{"compound": "the gas-phase reaction In(NEtMe)3 → In(NHMe)(NEtMe)2 + C2H4", "method": "transition-state theory on r²SCAN-D4//PBE0-D3(BJ)", "remark": "not checked against measurements", "log10(k∞/s⁻¹) at 200 °C": -13.1, "log10(k∞/s⁻¹) at 300 °C": -8.5, "log10(k∞/s⁻¹) at 400 °C": -5.3}
{"compound": "gas-phase reaction AlCl2(StBu) → AlCl2(SH) + Me2C=CH2", "method": "transition-state theory on r²SCAN-D4//PBE0-D3(BJ)", "remark": "not checked against measurements", "log10(k∞/s⁻¹) at 200 °C": -5.0, "log10(k∞/s⁻¹) at 300 °C": -1.6, "log10(k∞/s⁻¹) at 400 °C": 0.8}
{"compound": "the gas-phase reaction Al(NiPr2)3 → AlH(NiPr2)2 + iPrN=CMe2", "method": "transition-state theory on r²SCAN-D4//PBE0-D3(BJ)", "remark": "not checked against measurements; the saddle lies below the separated products", "log10(k∞/s⁻¹) at 200 °C": -1.0, "log10(k∞/s⁻¹) at 300 °C": 1.4, "log10(k∞/s⁻¹) at 400 °C": 3.1}
{"compound": "gas-phase reaction V(NtBu)(NMe2)3 → V(NtBu)H(NMe2)2 + MeN=CH2", "method": "transition-state theory on PBE0-D3(BJ)", "remark": "not checked against measurements", "log10(k∞/s⁻¹) at 200 °C": -9.3, "log10(k∞/s⁻¹) at 300 °C": -5.4, "log10(k∞/s⁻¹) at 400 °C": -2.7}
{"compound": "the gas-phase reaction Ti(iBu)(NMe2)3 → TiH(NMe2)3 + Me2C=CH2", "method": "transition-state theory on ωB97M(2)//PBE0-D3(BJ)", "remark": "not checked against measurements", "log10(k∞/s⁻¹) at 200 °C": -2.4, "log10(k∞/s⁻¹) at 300 °C": 0.3, "log10(k∞/s⁻¹) at 400 °C": 2.2}
{"compound": "the gas-phase reaction GeCl3(NEtMe) → GeHCl3 + MeN=CHMe", "method": "transition-state theory on r²SCAN-D4//PBE0-D3(BJ)", "remark": "not checked against measurements", "log10(k∞/s⁻¹) at 200 °C": -14.9, "log10(k∞/s⁻¹) at 300 °C": -10.0, "log10(k∞/s⁻¹) at 400 °C": -6.5}
{"compound": "gas-phase reaction Zr(NiPr2)(OMe)3 → Zr(NHiPr)(OMe)3 + propene", "method": "transition-state theory on ωB97M(2)//PBE0-D3(BJ)", "remark": "not checked against measurements", "log10(k∞/s⁻¹) at 200 °C": -18.0, "log10(k∞/s⁻¹) at 300 °C": -12.6, "log10(k∞/s⁻¹) at 400 °C": -8.8}
{"compound": "the gas-phase reaction La(OMe)3 → LaH(OMe)2 + HCHO", "method": "transition-state theory on ωB97M-V//PBE0-D3(BJ)", "remark": "not checked against measurements; the saddle lies below the separated products; a lower saddle may have been missed", "log10(k∞/s⁻¹) at 200 °C": -11.3, "log10(k∞/s⁻¹) at 300 °C": -6.1, "log10(k∞/s⁻¹) at 400 °C": -2.4}
{"compound": "gas-phase reaction Ti(nBu)Cl3 → TiHCl3 + C4H8", "system": "C4H8: 1-butene", "method": "transition-state theory on PBE0-D3(BJ)", "remark": "not checked against measurements; the saddle lies below the separated products", "log10(k∞/s⁻¹) at 200 °C": -1.8, "log10(k∞/s⁻¹) at 300 °C": 0.8, "log10(k∞/s⁻¹) at 400 °C": 2.6}
{"compound": "gas-phase reaction Ge(iPr)4 → GeH(iPr)3 + propene", "method": "transition-state theory on ωB97M-V//PBE0-D3(BJ)", "remark": "not checked against measurements", "log10(k∞/s⁻¹) at 200 °C": -28.2, "log10(k∞/s⁻¹) at 300 °C": -20.7, "log10(k∞/s⁻¹) at 400 °C": -15.5}
{"compound": "gas-phase reaction TaF4(OEt) → TaF4(OH) + C2H4", "method": "transition-state theory on r²SCAN-D4//PBE0-D3(BJ)", "remark": "not checked against measurements", "log10(k∞/s⁻¹) at 200 °C": -10.0, "log10(k∞/s⁻¹) at 300 °C": -5.9, "log10(k∞/s⁻¹) at 400 °C": -3.0}
{"compound": "gas-phase reaction TeH(NEt2) → Te + HNEt2", "method": "transition-state theory on PBE0-D3(BJ)", "remark": "not checked against measurements; the products need a change of spin", "log10(k∞/s⁻¹) at 200 °C": -1.2, "log10(k∞/s⁻¹) at 300 °C": 1.3, "log10(k∞/s⁻¹) at 400 °C": 3.0}
{"compound": "gas-phase reaction TiCl3(NHEt) → TiHCl3 + HN=CHMe", "method": "transition-state theory on CCSD(T)//PBE0-D3(BJ)", "remark": "not checked against measurements; the saddle lies below the separated products", "log10(k∞/s⁻¹) at 200 °C": -8.2, "log10(k∞/s⁻¹) at 300 °C": -4.5, "log10(k∞/s⁻¹) at 400 °C": -1.9}
{"compound": "gas-phase reaction Zn(NiPr2)2 → Zn(NHiPr)(NiPr2) + propene", "method": "transition-state theory on ωB97M-V//PBE0-D3(BJ)", "remark": "not checked against measurements", "log10(k∞/s⁻¹) at 200 °C": -15.1, "log10(k∞/s⁻¹) at 300 °C": -10.1, "log10(k∞/s⁻¹) at 400 °C": -6.5}
{"compound": "the gas-phase reaction B(NiPr2)3 → BH(NiPr2)2 + iPrN=CMe2", "method": "transition-state theory on PBE0-D3(BJ)", "remark": "not checked against measurements", "log10(k∞/s⁻¹) at 200 °C": -14.1, "log10(k∞/s⁻¹) at 300 °C": -9.2, "log10(k∞/s⁻¹) at 400 °C": -5.7}
{"compound": "gas-phase reaction Si(NHEt)(OMe)3 → SiH(OMe)3 + HN=CHMe", "method": "transition-state theory on ωB97M(2)//PBE0-D3(BJ)", "remark": "not checked against measurements", "log10(k∞/s⁻¹) at 200 °C": -22.8, "log10(k∞/s⁻¹) at 300 °C": -16.5, "log10(k∞/s⁻¹) at 400 °C": -12.1}
{"compound": "gas-phase reaction Ga(tBu)3 → GaH(tBu)2 + Me2C=CH2", "method": "transition-state theory on r²SCAN-D4//PBE0-D3(BJ)", "remark": "not checked against measurements", "log10(k∞/s⁻¹) at 200 °C": -0.7, "log10(k∞/s⁻¹) at 300 °C": 1.8, "log10(k∞/s⁻¹) at 400 °C": 3.6}
{"compound": "gas-phase reaction Zr(NHiPr)(NMe2)3 → Zr(NH2)(NMe2)3 + propene", "method": "transition-state theory on r²SCAN-D4//PBE0-D3(BJ)", "remark": "not checked against measurements", "log10(k∞/s⁻¹) at 200 °C": -16.8, "log10(k∞/s⁻¹) at 300 °C": -11.6, "log10(k∞/s⁻¹) at 400 °C": -7.9}
{"compound": "gas-phase reaction SiEt(NMe2)3 → SiH(NMe2)3 + C2H4", "method": "transition-state theory on ωB97M(2)//PBE0-D3(BJ)", "remark": "not checked against measurements", "log10(k∞/s⁻¹) at 200 °C": -28.7, "log10(k∞/s⁻¹) at 300 °C": -21.5, "log10(k∞/s⁻¹) at 400 °C": -16.5}
{"compound": "gas-phase reaction BiH2(vinyl) → BiH + C2H4", "method": "transition-state theory on ωB97M-V//PBE0-D3(BJ)", "remark": "not checked against measurements; the products need a change of spin", "log10(k∞/s⁻¹) at 200 °C": -0.8, "log10(k∞/s⁻¹) at 300 °C": 1.7, "log10(k∞/s⁻¹) at 400 °C": 3.4}
{"compound": "the gas-phase reaction Si(iBu)Cl3 → SiHCl3 + Me2C=CH2", "method": "transition-state theory on PBE0-D3(BJ)", "remark": "not checked against measurements", "log10(k∞/s⁻¹) at 200 °C": -18.0, "log10(k∞/s⁻¹) at 300 °C": -12.6, "log10(k∞/s⁻¹) at 400 °C": -8.8}
{"compound": "gas-phase reaction TaF4(NMe2) → TaHF4 + MeN=CH2", "method": "transition-state theory on CCSD(T)//PBE0-D3(BJ)", "remark": "not checked against measurements; the saddle lies below the separated products", "log10(k∞/s⁻¹) at 200 °C": -8.0, "log10(k∞/s⁻¹) at 300 °C": -4.3, "log10(k∞/s⁻¹) at 400 °C": -1.7}
{"compound": "the gas-phase reaction AsH2Br → AsH + HBr", "method": "transition-state theory on ωB97M-V", "remark": "not checked against measurements; spin-contaminated; the products need a change of spin", "log10(k∞/s⁻¹) at 200 °C": -11.3, "log10(k∞/s⁻¹) at 300 °C": -6.8, "log10(k∞/s⁻¹) at 400 °C": -3.6}
{"compound": "gas-phase reaction InH2(NEt2) → InH + HNEt2", "method": "transition-state theory on CCSD(T)//PBE0-D3(BJ)", "remark": "not checked against measurements", "log10(k∞/s⁻¹) at 200 °C": -7.3, "log10(k∞/s⁻¹) at 300 °C": -3.7, "log10(k∞/s⁻¹) at 400 °C": -1.2}